First-principles data

When substitutional La on the Ti site at the TiSi(111)/Si(001) interface (at a coverage of 1.12 × 10¹⁴ atoms cm⁻²) is calculated with r2SCAN meta-GGA (remark: an idealized interface; this method failed its lab check), the energy difference ΔE (Ti site in the 2nd TiSi atomic plane minus main interfacial site) is 0.00 eV and the energy for Ti-site substitution in the TiSi interior with respect to the main interfacial site is 3.00 eV.

We ran HSE06 hybrid DFT on germanium substituting for gallium at the Au(001)/β-Ga2O3(100) interface (at a coverage of 2.83 × 10¹⁴ atoms cm⁻²) (remark: a lone dopant may differ; an idealized interface; the same calculation in r2SCAN failed its lab check on Si and Ge) and found that its relative energy of a dopant substituting for Ga in bulk beta-Ga2O3 (main interface site = 0) is 0.56 eV, its ΔE(X_Ga, 4th atomic layer of β-Ga2O3) vs. main interface site is 0.25 eV and its substitutional site energy on the Ga site in the first atomic layer of β-Ga2O3, relative to the main interface site is 0.00 eV.

When Pb in place of Ge or Si at the interface of Si on Si0.75Ge0.25(001) (1.66×10¹⁴ per cm²) is calculated with r2SCAN meta-GGA (remark: the alloy is an ordered stand-in), the ΔE (substituting for Si in Si atomic layer 2, relative to the main interface site) is 0.00 eV and the energy with respect to the main interfacial site when replacing Si in the silicon interior is 0.03 eV.

When interstitial H at the CoSi2(001)/Si(001) interface with half a monolayer of Co (at a coverage of 1.69 × 10¹⁴ atoms cm⁻²) is calculated with r2SCAN meta-GGA (remark: the contact is strongly strained; an idealized interface; this method failed its lab check), the energy of the interstitial configuration in the interior of silicon, measured from the primary interface site is 1.90 eV, the ΔE (main interface site → interfacial interstitial site) is 0.00 eV and the interstitial energy in the CoSi2 interior with respect to the main interface site is 1.01 eV.

We ran HSE06 hybrid DFT on C_Si substitutional impurity at the NiSi(101)∥Si(111) interface (at a coverage of 1.95 × 10¹⁴ atoms cm⁻²) (remark: another sort of site lies lower; a lone dopant may differ; an idealized interface; the same calculation in r2SCAN failed its lab check) and found that its energy with respect to the main interfacial site when replacing Si in the silicon interior is 0.53 eV, its E(Si site, 3rd atomic layer of Si) − E(main interface site) is 0.25 eV, its site energy w.r.t. the main interface site (substituting for Si, 1st NiSi atomic layer) is 0.00 eV, its energy difference ΔE (Ni site in the 2nd NiSi atomic plane minus main interfacial site) is -0.38 eV and its energy for Si-site substitution in the NiSi interior with respect to the main interfacial site is 2.65 eV.

We ran HSE06 hybrid DFT on Cl as an interstitial at the interface of AlAs on GaAs(001) (1.56×10¹⁴ per cm²) and found that its interstitial energy in the GaAs interior with respect to the main interface site is 0.40 eV and its ΔE (main interface site → interfacial interstitial site) is 0.00 eV.

We ran r2SCAN meta-GGA on Ga in place of Si at the interface of C49-TiSi2(010) on Si(001) (1.69×10¹⁴ per cm²) (remark: a nearly equal site gives another shift; the contact is strongly strained; an idealized interface; this method failed its lab check) and found that its energy with respect to the main interfacial site when replacing Si in the silicon interior is 0.94 eV, its E(Si site, 6th atomic layer of Si) − E(main interface site) is 0.85 eV, its E(Si site, 3rd atomic layer of Si) − E(main interface site) is 0.49 eV, its energy difference ΔE for Si-site substitution in the first Si atomic layer, measured from the main interface site is 0.00 eV, its dopant energy at an Si lattice site in layer 1 of C49-TiSi2, with the main interface site as zero is 0.04 eV and its E_bulk − E_interface for a substitutional dopant on the Si site of C49-TiSi2, with E_interface taken at the main interface site is 0.36 eV.

When Sb in place of Si at the interface of NiSi2(111) on Si(111), type B (1.95×10¹⁴ per cm²) is calculated with r2SCAN meta-GGA (remark: a nearly equal site gives another shift; a lone dopant may differ; an idealized interface; this method failed its lab check), the energy for Si-site substitution in the NiSi2 interior with respect to the main interfacial site is 1.46 eV.

When Ge on (001)-oriented Si0.25Ge0.75 with B occupying Ge or Si lattice sites at the interface (at a coverage of 1.59 × 10¹⁴ atoms cm⁻²) is calculated with r2SCAN meta-GGA (remark: the alloy is an ordered stand-in), the ΔE (substituting for Ge in Ge atomic layer 2, relative to the main interface site) is 0.00 eV and the energy with respect to the main interfacial site when replacing Ge in the germanium interior is -0.02 eV.

When As in place of Si at the interface of CoSi2(001) on Si(001), with half a plane of Co (1.69×10¹⁴ per cm²) is calculated with r2SCAN meta-GGA (remark: a nearly equal site gives another shift; the contact is strongly strained; an idealized interface; this method failed its lab check), the energy for Si-site substitution in the CoSi2 interior with respect to the main interfacial site is 0.96 eV.

We ran r2SCAN meta-GGA on Sb impurity on the N site at the Pt(001)/GaN(0001) interface (at a coverage of 1.42 × 10¹⁴ atoms cm⁻²) (remark: a nearly equal site gives another shift; a lone dopant may differ; an idealized interface; this method failed its lab check on Si and Ge) and found that its energy for N-site substitution in the GaN interior with respect to the main interfacial site is 4.28 eV, its energy at the N site in the sixth atomic layer of GaN relative to the main interface site is 4.13 eV, its ΔE vs. main interface site (N site, GaN atomic layer 4) is 3.82 eV, its energy difference ΔE (N site in the 2nd GaN atomic plane minus main interfacial site) is 0.22 eV and its E(X_N, interface) − E(X, main interface site) is 0.00 eV.

We ran r2SCAN meta-GGA on H as an interstitial at the interface of β-Si3N4 on Si(111) (1.95×10¹⁴ per cm²) (remark: energies inside the insulator are largely the cost of charging the slab; an idealized interface; this method failed its lab check) and found that its energy of the interstitial configuration in the interior of silicon, measured from the primary interface site is 1.75 eV, its ΔE (main interface site → interfacial interstitial site) is 0.00 eV and its relative energy of the interstitial in the interior of β-Si3N4, with the main interface site set to zero is 2.44 eV.

We ran r2SCAN meta-GGA on In in place of Ge or Si at the interface of Ti5Si3(0001) on Si0.5Ge0.5(111) (1.88×10¹⁴ per cm²) (remark: another sort of site lies lower; the contact is strongly strained; an idealized interface; this method failed its lab check) and found that its energy for Ge-site substitution in the Si0.5Ge0.5 interior with respect to the main interfacial site is 1.50 eV, its energy for Si-site substitution in the Si0.5Ge0.5 interior with respect to the main interfacial site is 1.42 eV, its energy at the Si site in the sixth atomic layer of Si0.5Ge0.5 relative to the main interface site is 1.34 eV, its solute energy measured from the principal interface site (substitutional for Ge, third Si0.5Ge0.5 atomic plane) is 0.78 eV, its energy difference ΔE (Si site in the 2nd Si0.5Ge0.5 atomic plane minus main interfacial site) is 0.00 eV and its energy difference ΔE (Ge site in the 2nd Si0.5Ge0.5 atomic plane minus main interfacial site) is 0.35 eV.

We ran r2SCAN meta-GGA on Ge on (001)-oriented Si0.25Ge0.75 with Ga occupying Ge or Si lattice sites at the interface (at a coverage of 1.59 × 10¹⁴ atoms cm⁻²) (remark: the alloy is an ordered stand-in) and found that its energy for Ge-site substitution in the Si0.25Ge0.75 interior with respect to the main interfacial site is 0.12 eV, its energy for Si-site substitution in the Si0.25Ge0.75 interior with respect to the main interfacial site is 0.11 eV, its energy at the Si site in the sixth atomic layer of Si0.25Ge0.75 relative to the main interface site is 0.10 eV, its solute energy measured from the principal interface site (substitutional for Ge, third Si0.25Ge0.75 atomic plane) is 0.09 eV, its energy difference ΔE (Ge site in the 2nd Si0.25Ge0.75 atomic plane minus main interfacial site) is 0.08 eV and its site energy w.r.t. the main interface site (substituting for Ge, 1st Si0.25Ge0.75 atomic layer) is 0.07 eV.

When N incorporated on the As sublattice at the Al0.25Ga0.75As-on-GaAs(001) interface (at a coverage of 1.56 × 10¹⁴ atoms cm⁻²) is calculated with r2SCAN meta-GGA, the energy for As-site substitution in the GaAs interior with respect to the main interfacial site is 0.34 eV, the energy on the As site in the eighth atomic layer of GaAs relative to the main interface site is 0.34 eV, the ΔE vs. main interface site (As site, GaAs atomic layer 4) is 0.34 eV, the energy difference ΔE (As site in the 2nd GaAs atomic plane minus main interfacial site) is 0.35 eV, the site energy w.r.t. the main interface site (substituting for As, 1st Al0.25Ga0.75As atomic layer) is 0.00 eV and the energy for As-site substitution in the Al0.25Ga0.75As interior with respect to the main interfacial site is 0.01 eV.

We ran HSE06 hybrid DFT on N in place of Si at the interface of TiSi(101) on Si(001) (1.69×10¹⁴ per cm²) (remark: another sort of site lies lower; a lone dopant may differ; an idealized interface; the same calculation in r2SCAN failed its lab check) and found that its energy with respect to the main interfacial site when replacing Si in the silicon interior is 1.50 eV, its E(Si site, 3rd atomic layer of Si) − E(main interface site) is 0.61 eV, its site energy w.r.t. the main interface site (substituting for Si, 1st TiSi atomic layer) is 0.18 eV, its energy difference ΔE (Si site in the 2nd TiSi atomic plane minus main interfacial site) is 0.00 eV, its ΔE (main interface site → interfacial interstitial site) is -0.16 eV and its energy for Si-site substitution in the TiSi interior with respect to the main interfacial site is 0.45 eV.

When Se incorporated on the As sublattice at the AlAs-on-GaAs(001) interface (at a coverage of 1.56 × 10¹⁴ atoms cm⁻²) is calculated with r2SCAN meta-GGA, the energy for As-site substitution in the GaAs interior with respect to the main interfacial site is 0.07 eV, the energy change on moving the impurity from the main interface site to the As site in the 7th atomic layer of GaAs is 0.08 eV, the solute energy measured from the principal interface site (substitutional for As, third GaAs atomic plane) is 0.10 eV, the site energy w.r.t. the main interface site (substituting for As, 1st GaAs atomic layer) is 0.02 eV, the energy difference ΔE (As site in the 2nd AlAs atomic plane minus main interfacial site) is 0.00 eV and the energy for As-site substitution in the AlAs interior with respect to the main interfacial site is -0.04 eV.

When F as an interstitial at the interface of NiSi2(001) on Si(001) (1.69×10¹⁴ per cm²) is calculated with r2SCAN meta-GGA (remark: another sort of site lies lower; an idealized interface; this method failed its lab check), the energy of the interstitial configuration in the interior of silicon, measured from the primary interface site is 1.08 eV, the ΔE (main interface site → interfacial interstitial site) is 0.00 eV, the E(X_Ni, interface) − E(X, main interface site) is 0.01 eV, the interstitial energy in the NiSi2 interior with respect to the main interface site is 2.34 eV and the energy for Si-site substitution in the NiSi2 interior with respect to the main interfacial site is 1.35 eV.

We ran r2SCAN meta-GGA on Sb substituting for Si at the SiO2/4H-SiC(0001) interface (at a coverage of 1.74 × 10¹⁴ atoms cm⁻²) (remark: energies inside the oxide are probably several eV too high; an idealized interface; this method failed its lab check) and found that its energy cost of moving the impurity from the main interface site to an Si site deep inside the 4H polytype of SiC is 1.06 eV, its E(Si site, 5th atomic layer of 4H-SiC) − E(main interface site) is 1.01 eV, its relative energy of the substitutional impurity on the Si site in the third atomic layer of 4H-SiC, referenced to the main interface site is 0.80 eV, its energy of the impurity substituting for Si in the first atomic layer of 4H-SiC, relative to the main interface site is 0.00 eV and its energy for Si-site substitution in the SiO2 interior with respect to the main interfacial site is 2.57 eV.

When Bi_Si substitutional impurity at the ScSi(010)∥Si(001) interface (at a coverage of 1.69 × 10¹⁴ atoms cm⁻²) is calculated with HSE06 hybrid DFT (remark: a lone dopant may differ; an idealized interface; the same calculation in r2SCAN failed its lab check), the energy with respect to the main interfacial site when replacing Si in the silicon interior is 1.24 eV, the E(Si site, 3rd atomic layer of Si) − E(main interface site) is 1.25 eV, the energy difference ΔE for Si-site substitution in the first Si atomic layer, measured from the main interface site is 0.00 eV and the energy for Si-site substitution in the ScSi interior with respect to the main interfacial site is 0.78 eV.

When interstitial H at the Ge/Si(110) interface (at a coverage of 1.59 × 10¹⁴ atoms cm⁻²) is calculated with r2SCAN meta-GGA, the energy of the interstitial configuration in the interior of silicon, measured from the primary interface site is -0.05 eV, the ΔE (main interface site → interfacial interstitial site) is 0.00 eV and the energy of the interstitial configuration in the interior of germanium, measured from the primary interface site is 0.03 eV.

We ran r2SCAN meta-GGA on Mn substituting for Al or In at the In0.5Al0.5As/InP(001) interface (at a coverage of 1.43 × 10¹⁴ atoms cm⁻²) and found that its energy for In-site substitution in the InP interior with respect to the main interfacial site is 0.03 eV, its energy change on moving the impurity from the main interface site to the In site in the 7th atomic layer of InP is 0.03 eV, its solute energy measured from the principal interface site (substitutional for In, third InP atomic plane) is 0.00 eV, its site energy w.r.t. the main interface site (substituting for In, 1st InP atomic layer) is 0.01 eV, its energy difference ΔE (Al site in the 2nd In0.5Al0.5As atomic plane minus main interfacial site) is 0.03 eV and its energy for In-site substitution in the In0.5Al0.5As interior with respect to the main interfacial site is 0.10 eV.

We ran HSE06 hybrid DFT on Se impurity on a mixed (Ge,Si) site at the interface between Ti5Si3(0001) and Si0.5Ge0.5(111) (at a coverage of 1.88 × 10¹⁴ atoms cm⁻²) (remark: another sort of site lies lower; the contact is strongly strained; a lone dopant may differ; an idealized interface; the same calculation in r2SCAN failed its lab check) and found that its energy for Ge-site substitution in the Si0.5Ge0.5 interior with respect to the main interfacial site is 2.52 eV, its solute energy measured from the principal interface site (substitutional for Ge, third Si0.5Ge0.5 atomic plane) is 1.19 eV, its energy difference ΔE (Si site in the 2nd Ti5Si3 atomic plane minus main interfacial site) is 0.00 eV and its energy for Si-site substitution in the Ti5Si3 interior with respect to the main interfacial site is 0.71 eV.

When P segregated at the SiO2/Si(110) interface on the Si site, abrupt interface model (at a coverage of 1.59 × 10¹⁴ atoms cm⁻²) is calculated with HSE06 hybrid DFT (remark: a nearly equal site gives another shift; energies inside the oxide are probably several eV too high; an idealized interface; this method failed its lab check), the energy with respect to the main interfacial site when replacing Si in the silicon interior is 0.00 eV, the ΔE (substituting for Si in Si atomic layer 2, relative to the main interface site) is 0.00 eV and the energy for Si-site substitution in the SiO2 interior with respect to the main interfacial site is 4.46 eV.

When H interstitial at the Pt(110)/β-Ga2O3(100) interface (at a coverage of 1.89 × 10¹⁴ atoms cm⁻²) is calculated with HSE06 hybrid DFT (remark: the contact is strongly strained; a lone dopant may differ; an idealized interface; the same calculation in r2SCAN failed its lab check on Si and Ge), the relative energy of the interstitial in the interior of β-Ga2O3, with the main interface site set to zero is 1.58 eV, the ΔE (main interface site → interfacial interstitial site) is 0.00 eV and the energy of the interstitial configuration in the interior of platinum, measured from the primary interface site is 1.03 eV.

When N_Si substitutional impurity at the WSi2(110)∥Si(001) interface (at a coverage of 1.12 × 10¹⁴ atoms cm⁻²) is calculated with r2SCAN meta-GGA (remark: another sort of site lies lower; an idealized interface; this method failed its lab check), the energy with respect to the main interfacial site when replacing Si in the silicon interior is 1.48 eV, the energy of the interstitial configuration in the interior of silicon, measured from the primary interface site is 1.40 eV, the energy at the substitutional site in the seventh Si atomic layer relative to the main interface site is 1.38 eV, the E(Si site, 3rd atomic layer of Si) − E(main interface site) is 0.28 eV, the ΔE (substituting for Si in Si atomic layer 2, relative to the main interface site) is 0.32 eV and the ΔE (main interface site → interfacial interstitial site) is -0.82 eV.

When Al(001) contact on As-terminated GaAs(001) with Ga replaced by Mg at the interface (at a coverage of 1.56 × 10¹⁴ atoms cm⁻²) is calculated with HSE06 hybrid DFT (remark: an idealized interface; the same calculation in r2SCAN failed its lab check on Si and Ge), the energy for Ga-site substitution in the GaAs interior with respect to the main interfacial site is 0.62 eV, the ΔE vs. main interface site (Ga site, GaAs atomic layer 4) is 0.32 eV and the energy difference ΔE (Ga site in the 2nd GaAs atomic plane minus main interfacial site) is 0.00 eV.

We ran r2SCAN meta-GGA on substitutional Be on the Ga/In site at the TiN(001)/In0.5Ga0.5As(001) interface (at a coverage of 1.44 × 10¹⁴ atoms cm⁻²) (remark: an idealized interface; this method failed its lab check on Si and Ge) and found that its energy for In-site substitution in the In0.5Ga0.5As interior with respect to the main interfacial site is 0.42 eV, its energy for Ga-site substitution in the In0.5Ga0.5As interior with respect to the main interfacial site is 0.35 eV, its energy at the Ga site in the sixth atomic layer of In0.5Ga0.5As relative to the main interface site is 0.24 eV, its ΔE vs. main interface site (Ga site, In0.5Ga0.5As atomic layer 4) is 0.06 eV, its ΔE vs. main interface site (In site, In0.5Ga0.5As atomic layer 4) is 0.00 eV and its energy difference ΔE (Ga site in the 2nd In0.5Ga0.5As atomic plane minus main interfacial site) is 0.09 eV.

We ran r2SCAN meta-GGA on Se substituting for Ge or Si at the Si0.5Ge0.5/Si(110) heterointerface (at a coverage of 1.19 × 10¹⁴ atoms cm⁻²) (remark: the alloy is an ordered stand-in) and found that its energy with respect to the main interfacial site when replacing Si in the silicon interior is 0.03 eV, its energy on the substitutional site in the fifth atomic layer of Si relative to the main interface site is 0.04 eV, its E(Si site, 3rd atomic layer of Si) − E(main interface site) is 0.04 eV, its ΔE (substituting for Si in Si atomic layer 2, relative to the main interface site) is 0.03 eV, its energy difference ΔE for Si-site substitution in the first Si atomic layer, measured from the main interface site is 0.09 eV and its site energy w.r.t. the main interface site (substituting for Ge, 1st Si0.5Ge0.5 atomic layer) is 0.00 eV.

When Ga segregated at the SiO2/Si(110) interface on the Si site, abrupt interface model (at a coverage of 1.59 × 10¹⁴ atoms cm⁻²) is calculated with r2SCAN meta-GGA (remark: energies inside the insulator are largely the cost of charging the slab; an idealized interface; this method failed its lab check), the interstitial energy in the SiO2 interior with respect to the main interface site is 1.91 eV.

We ran HSE06 hybrid DFT on interstitial oxygen segregated at the TiN(001)/Si(001) interface (at a coverage of 1.35 × 10¹⁴ atoms cm⁻²) (remark: the contact is strongly strained; an idealized interface; the same calculation in r2SCAN failed its lab check) and found that its energy of the interstitial configuration in the interior of silicon, measured from the primary interface site is 1.64 eV, its ΔE (main interface site → interfacial interstitial site) is 0.00 eV and its interstitial energy in the TiN interior with respect to the main interface site is 5.50 eV.

We ran r2SCAN meta-GGA on In in place of Si at the interface of Ag(111) on Si(111) (1.95×10¹⁴ per cm²) (remark: another sort of site lies lower; a lone dopant may differ; an idealized interface; this method failed its lab check) and found that its ΔE (substituting for Ag in Ag atomic layer 2, relative to the main interface site) is -1.10 eV and its energy with respect to the main interfacial site when replacing Ag in the silver interior is -1.03 eV.